clean Ir(111), band of the C-H stretch of CH3 bonded to N (the highest in wavenumber of 3 such; 2 modes per cell) at the reacting site before the step NMe2* + H* → HNMe2 (earlier: HNMe2 dissociates at a bond to H), simulation cell of 1.0 nm² | PBEsol | average length of the bonds undergoing the stretching vibration: 1.107 Å
hydroxyl-covered (0001) face of alpha-Al2O3 bearing 15.3 bridged OH groups per square nanometre, C atom (in a molecule with no bond to the surface; bonded to 2 H and 2 C) of intact adsorbed EtCOOH, surface coverage 0.73 nm⁻² | HSE06 ΔSCF on r²SCAN+rVV10 geometries | BE(C 1s) relative to E_vac of the surface prior to adsorption (single-line experimental calibration): 290.38 eV
oxygen vacancy in amorphous In–Ga–O (In:Ga = 1:5), 180-atom cell, configuration 3 | DD-PBE0 + transition-state theory with r²SCAN prefactors (remark: a learned potential made the glass; not checked against measurements; corrected for the glass's own relaxation) | log₁₀(D / cm² s⁻¹) at 300 °C for EF = E_CBM, including trapping at q = 0: -24.2 | log₁₀(D / cm² s⁻¹) at 400 °C for EF = E_CBM, including trapping at q = 0: -20.7
4-atom ruthenium cluster supported on β-Si3N4(10-10) bearing 4.5 NH2 and 4.5 NH per square nanometre, lowest-energy 3D or upright configuration | r²SCAN+rVV10 (remark: may include a change of the surface itself; an atom lies within the surface) | total Bader charge of the cluster: -0.18 e | net spin magnetization of the cluster by Hirshfeld partitioning: 4.0 Bohr magnetons | adhesion energy from a single-point free-cluster reference at the supported geometry (positive if bound): 4.37 eV